Computed values

[rev-vdW-DF2] α-cristobalite SiO2(101) with OSi(CH3)3 and OH surface densities of 2.4 and 2.4 nm⁻², respectively, band of the symmetric Si-C stretch of CH3 bonded to Si (one mode per cell) at the reacting site after the step O-H* + SiMe3(NMe2) → O-SiMe3* + HNMe2, simulation cell of 1.6 nm² (remark: not checked against measurements; one of several forms of this termination; the product may have lower forms; less sure, as it couples to atoms that were held): infrared intensity (per cell, field normal to the surface) = 4.6 km/mol